According to HSE06 + spin-orbit coupling, the Al<sub>0.625</sub>Ga<sub>0.375</sub>As<sub>0.3125</sub>Sb<sub>0.6875</sub>–gallium antimonide heterointerface, (001) orientation, at the in-plane lattice constant of In<sub>0.875</sub>Ga<sub>0.125</sub>As has an electron barrier from the first layer into the second of -0.258 eV, a hole barrier from the first layer into the second of -0.455 eV, a theoretical first layer's gap of 1.37 eV and a theoretical second layer's gap of 0.656 eV.
At the r2SCAN+rVV10 with HSE06 band edges level, an orthorhombic platinum monogermanide (011)/orthorhombic disilicon dinitride oxide (100) Schottky contact (remark: this method failed a lab check: a barrier's change between two metals on one substrate) shows an electron barrier of 4.22 eV and a hole barrier of 2.43 eV.
At the HSE06 hybrid DFT level, La<sub>2</sub>(CN<sub>2</sub>)<sub>3</sub> [C2/m] shows a theoretical band gap of 3.80 eV.
At the r2SCAN+rVV10 level, cubic indium phosphide (110) grown on tetragonal cadmium tin phosphide (110) shows a work of separation of 1.64 J/m², a shortest distance across of 2.52 Å and an interface dipole of -0.0417 eV.